DFT results

Calculations on CmHI2 (space group R3m) with r²SCAN+rVV10 yield an E_form of -1.33 eV atom⁻¹.
Calculations on UInBr5 (space group C2/c) with r²SCAN+U yield a total magnetic moment per atom of 0.00 μ_B/atom.